Computed values

ZnFeO2 (P4/mmm, tetragonal) was studied in PW91, where its net magnetization equals 1.01 μ_B/atom.